Simulation summary

Task: estimate the r2SCAN result for Au3 Mg1 (No. 139).
Answer: mean interband ε2 from 800 to 2500 nm 51

Task: estimate the r2SCAN result for As3 Li1 Zn4 (No. 166).
Answer: mean Bader charge (Li) 0.90 e, mean Bader charge (Zn) 0.58 e and mean Bader charge (As) -1.07 e

Q: What does HSE06 give for Ag1 Cd1 Cl5 Rb2 (No. 36)?
A: The computed least direct gap is 3.68 eV and the computed band gap with spin-orbit coupling is 3.61 eV.

Q: What does r²SCAN+U+rVV10 shifted to the HSE06 gap give for Cl8 Mn1 Pu1 Tl2 (No. 10)?
A: The computed onset above band gap is 0.05 eV, the onset of direct absorption at 10 per μm is 4.81 eV, the direct absorption at 589 nm is 8.5 per μm and the efficiency of an ideal solar cell 0.5 μm thick by direct absorption is 31.1 %.

Task: estimate the r2SCAN result for Mn2 Si5 Ti4 (No. 72).
Answer: states at the Fermi level per eV per atom of its element (Ti 3d) 0.61, states at the Fermi level per eV per atom of its element (Mn 3d) 0.45 and states at the Fermi level per eV per atom of its element (Si 3p) 0.076

Task: estimate the r²SCAN+U result for nickel(II) niobate (No. 12) (remark: Some of its fitted couplings may be false, so none of these values can be relied on).
Answer: mean spins with what they induce (Ni) 2 μB

Task: estimate the r²SCAN+rVV10 result for S3 Si1 Te3 Y8 (No. 166).
Answer: field gradient Vzz (Si) 0.20 ×10²¹ V/m², field gradient's asymmetry (Si) 0.00, field gradient Vzz (Te) -6.51 ×10²¹ V/m², field gradient's asymmetry (Te) 0.74, field gradient Vzz (S) -0.75 ×10²¹ V/m² and field gradient's asymmetry (S) 0.95

Task: estimate the r2SCAN result for Ca2Rh3Ge (R-3m).
Answer: states at the Fermi level 0.48 per eV per atom

Task: estimate the r2SCAN result for Ga1 In2 Ti3 (No. 65).
Answer: plasma frequency 3.17 eV, rms Fermi velocity 3.68 ×10⁵ m/s, resistivity times mean free path 19.9 ×10⁻¹⁶ Ω m², lowest plasma frequency 1.93 eV, highest plasma frequency 3.73 eV and resistivity times mean free path along best axis 14.2 ×10⁻¹⁶ Ω m²

Task: estimate the HSE06 result for Ca(ClO2)2 (Ccce).
Answer: computed band gap 4.2 eV

Q: What does r2SCAN give for CsAlSi3O8 (P-1)?
A: The nearest neighbours (Si–O) is 1.59 Å, the nearest neighbours (Al–O) is 1.74 Å and the nearest neighbours (Cs–O) is 3.05 Å.

Q: What does r2SCAN give for Au3 Ca4 Ga1 (No. 25) (remark: metallic, and in good metals electrons carry most of the heat)?
A: The bulk over shear modulus is 2.67, the longitudinal sound speed is 3.27 km/s, the transverse sound speed is 1.64 km/s, the mean sound speed is 1.84 km/s, the Debye temperature is 186 K and the minimum lattice thermal conductivity is 0.42 W/(m K).

Task: estimate the r²SCAN+U result for Fe1 Li4 O6 Sb1 (No. 5).
Answer: nearest neighbours (Sb–O) 1.98 Å, nearest neighbours (Fe–O) 2.02 Å and nearest neighbours (Li–O) 2.07 Å

Q: What does r2SCAN give for As1 Bi1 Pd2 (No. 166)?
A: The colour CIELAB (L*) is 83, the colour CIELAB (a*) is 4, the colour CIELAB (b*) is 6 and the colour CIELAB (C*) is 7.

Q: What does r2SCAN give for Y2Cu2SnGe (P3m1)?
A: The states at Fermi level with spin-orbit coupling is 0.12 per eV per atom.

Task: estimate the r2SCAN result for Ba3 Cu1 Pd2 (No. 62).
Answer: nearest neighbours (Pd–Cu) 2.62 Å, nearest neighbours (Ba–Pd) 3.20 Å and nearest neighbours (Ba–Cu) 3.25 Å